formula & symmetry & case & theory & remark & result \\
\hline
TiCr2S6 & C2/m & - & TASK & - & density of electronic states g(E) within roughly 0.2 eV on either side of the Fermi level 0.386 states/eV per atom; spin polarisation near the Fermi level 55.81 %; largest local spin magnetic moment μ_spin 3.017 μ_B \\
MnAu2Sn & Fm-3m & - & MS1 & - & density of electronic states g(E) within roughly 0.2 eV on either side of the Fermi level 0.252 states/eV per atom; average band velocity magnitude at EF 9.514 10⁵ m/s; spin polarisation near the Fermi level -34.46 %; largest local spin magnetic moment μ_spin 4.163 μ_B \\
Sr2PtAl & R3m & -1.2% biaxial strain in the (0001) plane & TPSS & - & density of electronic states g(E) within roughly 0.2 eV on either side of the Fermi level 0.794 states/eV per atom; average band velocity magnitude at EF 4.168 10⁵ m/s \\
Ti2InN & R3m & -3% biaxial strain in the (11-20) plane & LDA & - & density of electronic states g(E) within roughly 0.2 eV on either side of the Fermi level 0.555 states/eV per atom; average band velocity magnitude at EF 2.694 10⁵ m/s \\
Ti3SnO & Pm-3m & - & r2SCAN & - & density of electronic states g(E) within roughly 0.2 eV on either side of the Fermi level 0.737 states/eV per atom; spin polarisation near the Fermi level -10.12 %; largest local spin magnetic moment μ_spin 0.859 μ_B \\
Rh4NiPt5 & P3m1 & - & r²SCAN+rVV10 & - & density of electronic states g(E) within roughly 0.2 eV on either side of the Fermi level 1.173 states/eV per atom; spin polarisation near the Fermi level -11.85 %; largest local spin magnetic moment μ_spin 1.322 μ_B \\
SrLaZn2Si2 & P-3m1 & +2.25% (0001) biaxial strain & BLYP & - & density of electronic states g(E) within roughly 0.2 eV on either side of the Fermi level 0.405 states/eV per atom; strain energy 10.14 meV per atom; half-trace of the in-plane stress tensor (compression negative) 2.694 GPa \\
Ti3Nb2C4 & C2/m & -3.6% (010) biaxial strain & vdW-DF-cx & - & density of electronic states g(E) within roughly 0.2 eV on either side of the Fermi level 0.346 states/eV per atom \\
SrCd5Bi4 & P-3m1 & - & r2SCAN & - & density of electronic states g(E) within roughly 0.2 eV on either side of the Fermi level 0.231 states/eV per atom \\
TiCoSi & P-62m & - & LAK & - & density of electronic states g(E) within roughly 0.2 eV on either side of the Fermi level 0.623 states/eV per atom \\
MgIr2CoC & P4/mmm & - & HSE06 & doubtful: the run may have ended in a false, metastable or unconverged electronic or spin state & density of electronic states g(E) within roughly 0.2 eV on either side of the Fermi level 0.186 states/eV per atom; spin polarisation near the Fermi level -35.26 %; elastic constant C11 515.9 GPa; elastic constant C12 181.7 GPa; elastic constant C13 90.67 GPa; elastic constant C33 308.6 GPa \\
Cu2Al5 & R-3m & +0.8% (0001) biaxial strain & r2SCAN & - & density of electronic states g(E) within roughly 0.2 eV on either side of the Fermi level 0.329 states/eV per atom; strain energy 1.212 meV per atom; half-trace of the in-plane stress tensor (compression negative) 1.608 GPa \\